First-principles data

## intermetallic W4Mo3 (C2/m, #12)
BEEF-vdW results
density of states within about 0.2 eV of the Fermi energy: 0.523 states/eV per atom

## BaInP (barium indium phosphide) (P4/nmm, #129), (100)-oriented surface, t_film = 11.3 Å
HSE06 results
density of states within about 0.2 eV of the Fermi energy: 0.215 states/eV per atom

## (100) intermetallic SrRh2Sn2 surface (I4/mmm, #139), t_film = 8.8 Å
OFR2 results
density of states within about 0.2 eV of the Fermi energy: 0.520 states/eV per atom

## Hf2Sb (hafnium antimonide) (I4/mmm, #139), (001)-oriented surface, t_film = 14.2 Å
r²SCAN+rVV10 results
density of states within about 0.2 eV of the Fermi energy: 1.091 states/eV per atom

## (110) intermetallic Mg4Ag5Sn surface (P4/mmm, #123), t_film = 9.6 Å
PBEsol results
density of states within about 0.2 eV of the Fermi energy: 0.340 states/eV per atom

## (100) intermetallic FeCoPt2 surface (I4/mmm, #139), t_film = 9.4 Å
LDA results
density of states within about 0.2 eV of the Fermi energy: 1.095 states/eV per atom
spin polarisation of the electronic states near the Fermi level: -56.87 %
largest local spin magnetic moment μ_spin: 3.032 μB

## (10-10) intermetallic Zr2Ni4ZnAl surface (P-3m1, #164), t_film = 10.5 Å
MS-B86bl results
density of states within about 0.2 eV of the Fermi energy: 0.614 states/eV per atom

## Zr3MnAl3Si2 (zirconium manganese aluminum silicide) (P-62m, #189), (10-10)-oriented surface, t_film = 22.7 Å
r2SCAN results
density of states within about 0.2 eV of the Fermi energy: 0.428 states/eV per atom

## intermetallic AuCu2In4, (100) surface slab, roughly 11 angstroms thick, using the ordered phase's crystallographic axes
PBEsol results
remark: doubtful
density of states within about 0.2 eV of the Fermi energy: 0.434 states/eV per atom

## Ta2WMoC4 (P3m1), (11-20) surface, 7.4 Å film
SG4 results
density of states within about 0.2 eV of the Fermi energy: 0.557 states/eV per atom

## La4RuZn2 (C2/m)
r2SCAN results
density of states within about 0.2 eV of the Fermi energy: 0.845 states/eV per atom

## (001) PtSbSe surface (P213, #198), t_film = 9.5 Å
SOGGA results
density of states within about 0.2 eV of the Fermi energy: 0.354 states/eV per atom

## intermetallic LaSn, (001) surface slab, thickness of about 13 Å, with substitution of the outermost La by Eu
HSEsol results
density of states within about 0.2 eV of the Fermi energy: 0.540 states/eV per atom
spin polarisation of the electronic states near the Fermi level: -36.73 %
largest local spin magnetic moment μ_spin: 7.039 μB

## (0001) intermetallic Ta3Mo4 surface (R-3m, #166), t_film = 19.5 Å
HISS results
density of states within about 0.2 eV of the Fermi energy: 0.479 states/eV per atom

## (100) Ag3SiTe4 surface (I-42m, #121), t_film = 9.2 Å
r2SCAN results
remark: doubtful
density of states within about 0.2 eV of the Fermi energy: 0.245 states/eV per atom

## (100) intermetallic Ag2Al surface (C2/m, #12), t_film = 19.8 Å
OFR2 results
density of states within about 0.2 eV of the Fermi energy: 0.285 states/eV per atom

## Ti2Ag (I4/mmm)
HSE06 results
density of states within about 0.2 eV of the Fermi energy: 0.378 states/eV per atom
mean magnitude of the group velocity on the Fermi surface: 5.371 10⁵ m/s

## (001) YGeBi surface (Cmcm, #63), t_film = 8.3 Å
r²SCAN+rVV10+SOC results
density of states within about 0.2 eV of the Fermi energy: 0.435 states/eV per atom

## NbCu2Zn3 (P4/mmm), (110) surface, 8.0 Å film
LDA results
density of states within about 0.2 eV of the Fermi energy: 0.457 states/eV per atom

## LaPdSn (Pnma), (001) surface, 15.8 Å film
HSE06 results
density of states within about 0.2 eV of the Fermi energy: 0.445 states/eV per atom

## (110) protactinium(IV) oxide surface (Fm-3m, #225), t_film = 9.5 Å
MS-PBEl results
density of states within about 0.2 eV of the Fermi energy: 1.330 states/eV per atom

## HfWTi2O8 (hafnium tungsten titanium oxide) (Cmmm, #65), (010)-oriented surface, t_film = 10.0 Å
r²SCAN+D3(BJ)-ATM results
density of states within about 0.2 eV of the Fermi energy: 0.623 states/eV per atom

## intermetallic Ti5RhCo4 (P4/mmm, #123)
HSE06 results
density of states within about 0.2 eV of the Fermi energy: 0.369 states/eV per atom
spin polarisation of the electronic states near the Fermi level: 56.50 %
largest local spin magnetic moment μ_spin: 1.728 μB

## ZrRh5Al4 (P4/mmm)
LDA results
density of states within about 0.2 eV of the Fermi energy: 0.350 states/eV per atom